Simulation summary

GaAl3P2Sb2 (P-4m2), +1% biaxial strain in the (001) plane; GW (G0W0 from PBE); calculated band gap 1.39 eV
Ga2O2Se (I4/mmm); SevenNet-0 (machine-learned potential); lowest optical phonon at the zone centre (negative if imaginary) -131.1 cm⁻¹
Mo2W (No. 164), [0001] axis strained uniaxially by -1.2%; LDA; calculated band gap 0.00 eV
nickel subselenide (Ni3Se2) (No. 155), at the lattice parameters of Ni3S2; PBEsol; calculated band gap 0.00 eV